Task: estimate the DFT-r2SCAN result for rhombohedral intermetallic Zr6Mn7 in R-3m, rhombohedral.
Answer: volume 16 Å³/atom

Task: estimate the DFT (LDA) result for Sc5Ru4In in P4/mmm (remark: doubtful: it includes the strain energy of another functional's geometry).
Answer: formation energy -0.6 eV/atom

Q: What does DFT-HSE06 give for the N_C defect (4-fold site) in orthorhombic GeSi3C3Sn in Amm2, orthorhombic (1 in every 12 substituted)?
A: The density of states within about 0.4 eV of the Fermi level is 0.051 states/eV per atom.

Task: estimate the WC result for the trigonal strontium nickel copper silicide Sr2NiCu3Si2(11-20) surface in P3m1, trigonal (slab thickness = 4.1 Å) (remark: doubtful: it includes the strain energy of another functional's geometry).
Answer: surface energy 1.4 J/m2